Computed values

crystal  space group  theory  electron band mass [m0]
Cd2ZnBeSeTe3  Cm, no. 8  SG4  0.12
ordered CsYS1.5Te0.5  P3m1, no. 156  DFT (PBEsol)  0.48